PBEsol run on Ti2WNi in P4/mmm, no. 123 (remark: without LO-TO splitting) finished: top optical phonon = 311 cm⁻¹
r2SCAN run on Hg2Zn3Se3Te2 in Cm, Fe substituting for Zn (site 1 of 3), 1 in 9 finished: lattice constant a = 14.20 Å, lattice constant b = 4.257 Å, lattice constant c = 10.46 Å, mean distance from the doped site to its 4 nearest neighbours = 2.584 Å, change in volume per atom = 0.015 %
HSE06 run on In2Ga2Se3S in Fmm2 finished: calculated band gap = 0.29 eV
PET-OMat-S (machine-learned potential) run on SrCuZn3(100) slab in Cmcm, no. 63, slab thickness = 9.0 Å finished: surface energy = 0.65 J/m²
HSE06 run on SnSe3(100) slab in P2_1/m, no. 11, slab thickness = 11.2 Å (remark: doubtful: it includes the strain energy of another functional's geometry) finished: surface energy = 0.05 J/m²
SevenNet-l3i5 (machine-learned potential) run on Cs3AlGa2Bi3H3 in R3, no. 146 finished: bulk modulus = 11 GPa
r2SCAN run on TiVC in R3m, no. 160 finished: energy of formation = -0.62 eV per atom
HSE06 run on NiCu2Al3(110) slab in P4/mmm, no. 123, slab thickness = 10.4 Å finished: work function = 4.67 eV
TASK run on Cs3KAu2P2 in Pm, no. 6, v_Au^{0} center, supercell of 32 atoms finished: net spin moment of the cell = 0.907 μB, largest spin moment on one atom = 0.099 μB
r2SCAN+D3(BJ)-ATM+SOC run on SrMgPtGa2 in C2, Ca substituting for Sr, 1 in 5 finished: density of states within about 0.4 eV of the Fermi level = 0.466 states/eV per atom
r2SCAN run on WGeAs in C2/m, no. 12, v_Ge^{0} center, supercell of 36 atoms finished: mean outward shift of the defect site's first shell of neighbours = -0.006 Å, largest shift of a host atom = 0.077 Å
rev-vdW-DF2 run on Y4ScSe7 in Cm, no. 8 finished: density of states within about 0.4 eV of the Fermi level = 0.242 states/eV per atom
SOGGA run on Li3PTe2Se2 in Pc, no. 7 finished: mean electron mass = 0.58 electron masses
HSE06 run on KP2BiS6 in P2_1, no. 4, Br_S center (site 2 of 6), 1 out of 24 finished: lattice constant a = 6.741 Å, lattice constant b = 7.977 Å, lattice constant c = 9.957 Å, mean distance from the doped site to its nearest neighbour = 2.901 Å, change in volume per atom = 3.164 %
r2SCAN run on RbAgF2 in R-3m, no. 166, v_Rb^{0} center, supercell of 28 atoms finished: net spin moment of the cell = 1 μB, largest spin moment on one atom = 0.100 μB
HISS run on CoZnSnO4 in Imma, neutral Co-on-Zn antisite, 28-atom cell finished: net spin moment of the cell = 15 μB, largest spin moment on one atom = 2.700 μB
r2SCAN run on Sr3Mg3Ga8 in C2/m, no. 12, Al_Ga center (5-fold site), 1 out of 16 finished: density of states within about 0.4 eV of the Fermi level = 0.285 states/eV per atom
HSE06 run on Y2AgNi3Ge4 in C222, no. 21, Si_Ge center (site 2 of 3), 1 out of 12 (remark: doubtful: it includes the strain energy of another functional's geometry) finished: substitution energy = -0.34 eV
HSE06 run on MgRuIn2 in Cmcm, (010) surface, 10.5 Å film finished: density of states within about 0.2 eV of the Fermi level = 0.282 states/eV per atom
r2SCAN+rVV10 run on Nb14MoIn in P4/mmm, no. 123, Ta_Nb center (site 2 of 5), 1 out of 28 finished: substitution energy = 0.04 eV
r2SCAN run on titanite-type CaGe2O5 in C2/c, Nb substituting for Ge (6-fold site), 1 in 8 finished: net spin moment of the cell = 1 μB, largest spin moment on one atom = 0.518 μB
LDA run on TaMoS4 in P-6m2, no. 187, I_S center (next to 3 Mo), 1 out of 16 (remark: doubtful: it includes the strain energy of another functional's geometry) finished: substitution energy = 1.02 eV
SCAN+rVV10 run on LiTiIrSn in F-43m, no. 216 finished: onset of strong absorption (10 per μm) = 1.720 eV, reflectance at 589 nm = 53.72 %, refractive index at 589 nm = 5.931, extinction coefficient at 589 nm = 1.796, refractive index at 193 nm = 1.718, extinction coefficient at 193 nm = 2.166
SCAN+rVV10 run on TiTaNi2Al2Si2 in Pmm2, no. 25 finished: volume = 13.5 Å³ per atom